DFT results

1. Au1 Cl1 Mg2 O2 in R-3m, rhombohedral: r²SCAN magnetic moment per atom 0.00 μB per atom
2. Be4 N4 Ta1 in P63/mmc, hexagonal: r²SCAN magnetic moment per atom 0.00 μB per atom
3. Ni4 Si2 Zn3 in P4/mmm, tetragonal: r²SCAN magnetic moment per atom 0.00 μB per atom
4. Cu3Au-type MnNi3: r²SCAN magnetic moment per atom 1.39 μB per atom [measured: saturation moment per atom = 1.02 μB (atomically ordered)]
5. Hg7 Mo1 P13 in P-3, trigonal: r2SCAN+rVV10 (remark: the magnetic order is undecided) magnetic moment per atom 0.14 μB per atom
6. HoBeGe in P63/mmc: r²SCAN (remark: 4f moments left out) magnetic moment per atom 0.00 μB per atom
7. Co7 F16 Ge1 in Pm, monoclinic: r2SCAN+U magnetic moment per atom 0.12 μB per atom
8. La2LuMgSi2O9F in P1: r²SCAN magnetic moment per atom 0.00 μB per atom